Simulation summary

DFT (r2SCAN) gives LaRh2Ga (P6_3/mmc, #194) a volume per atom of 19.5 Å³/atom. a learned potential, which relaxed it where DFT didn't predicts that La3SiBi2 (P-3m1, #164) has a MLFF-relaxed volume of 33.24 Å³/atom, a ML-potential formation energy at its own relaxed geometry of -0.948 eV per atom and an energy above hull (E_hull) from relaxation with only a machine learning interatomic potential of 128 meV per atom. DFT (r2SCAN) predicts that NpGeSi (Cc, #9) has a density ρ of 9.13 g/cm3, an energy relative to competing phases of 67 meV per atom, an atomization energy per atom of 4.77 eV per atom and an electronic density of states at the Fermi level N(E_F) of 0.54 per eV per atom. r2SCAN+rVV10 predicts that Rb2LiFeAs2 (P-4m2) has a maximum local moment m_max of 3.40 μB, a spontaneous magnetization of 0.00 T and an energy of the lowest non-ferromagnetic order relative to the ferromagnetic state of -380 meV per magnetic atom. DFT (r2SCAN) predicts that ordered Rb0.25K0.75Br (Pm-3m, #221) has a magnetic moment of 0.00 μB per atom. r2SCANh predicts that BaPdO2 (Cmcm, #63) has a volume per atom of 17.6 Å³/atom. r2SCAN+U+rVV10 gives Mn2CrBrCl5 (P1, #1) a maximum spin polarization of the current over all directions of 0.0 %, a maximum altermagnetic spin splitting of 0.00 eV and an average altermagnetic spin splitting of 0.000 eV. r2SCAN+U+rVV10 gives WCl3 (C2/m) a maximum local moment m_max of 1.89 μB, a spontaneous magnetization of 0.00 T and an energy of the lowest non-ferromagnetic order relative to the ferromagnetic state of -43.2 meV per magnetic atom. DFT (r2SCAN) gives UPt2Cd2 (I4/mmm, #139) a volume per atom of 19.7 Å³/atom. r2SCAN+rVV10 gives KCoO2 (I-42d, #122) a maximum local moment m_max of 2.53 μB, a spontaneous magnetization of 0.00 T and an energy of the lowest non-ferromagnetic order relative to the ferromagnetic state of -327 meV per magnetic atom. DFT (r2SCAN) predicts that ZrFeCoAl (F-43m) has a density ρ of 6.82 g/cm3, an energy relative to competing phases of 99 meV per atom, an atomization energy per atom of 4.99 eV per atom and an electronic density of states at the Fermi level N(E_F) of 0.65 per eV per atom. DFT (r2SCAN) predicts that Th2SbON (I-4m2, #119) has an ε_∞ (r2SCAN) of 12.99.